formula; symmetry; system; method; electronic DOS in a window of about ±0.4 eV centered on the Fermi energy [states/eV per atom]
PtZrSe2Te2; P3m1; point defect Zr_{Pt}^{0} (next to 3 Se and 3 Te), 36-atom cell; r2SCAN+rVV10; 0.329
Ga2Au3Y; C2/m; -; LDA; 0.360